GaInZnO4 (R3m), phosphorus-on-zinc substitution (PZn), modeled as ordered, q = +3 defects at 1E20/cm³, no phonon scattering by electrons or holes by r2SCAN + T-matrix and Boltzmann transport (remark: this method missed its lab check on dopants that give free carriers; the real, disordered material conducts heat much less well) → ⟨τph-def⁻¹⟩ at 1.5 THz (mass difference only) 0.14 ns⁻¹